Calculations on TaWC2 (P3m1) with LDA (remark: doubtful) yield a c-axis length of 5.654 Å.